Simulation summary

Task: estimate the DD-PBE0 on HSE06 geometries result for the (C$_{\mathrm{O}}$–N$_{\mathrm{O}}$) defect complex in α-Al$_{2}$O$_{3}$ (R$\bar{3}$c) (charge 0, spin 1/2, about C1 symmetry, nucleus: Al with 5 O at 1.85 to 2.06 Å, 2.38 Å from the atom with the most spin) (remark: the isotropic part lacks core polarization).
Answer: isotropic component of the aluminum-27 hyperfine interaction 36.9 MHz and b(²⁷Al) = (A$_{∥}$ − A$_{iso}$)/2 7.44 MHz